Q: What does PBEsol give for AuLiIn₂O₄ [P6̄m2] (at 4 gigapascals)?
A: The near-Fermi-level density of states (DOS, window half-width ≈ 0.2 eV) is 0.122 states/eV per atom.

Q: What does TM give for Ru3PdAl4 [Pmmm]?
A: The near-Fermi-level density of states (DOS, window half-width ≈ 0.2 eV) is 0.505 states/eV per atom.

Task: estimate the HISS result for LaAgZn₂Al [Imm2].
Answer: near-Fermi-level density of states (DOS, window half-width ≈ 0.2 eV) 0.507 states/eV per atom

Q: What does PBEsol+SOC give for Fe₃GaAl₂ [P4/mmm] (remark: doubtful)?
A: The near-Fermi-level density of states (DOS, window half-width ≈ 0.2 eV) is 1.352 states/eV per atom, the largest atomic spin magnetic moment is 0.670 Bohr magnetons and the maximum absolute site-resolved orbital moment m_orb is 0.035 Bohr magnetons.